First-principles data

- tetragonal strontium nickel arsenide SrNi2As2 [I4/mmm], -2.4% isotropic strain within the (001) plane: DFT-PBE volume 18.3 Å³ per atom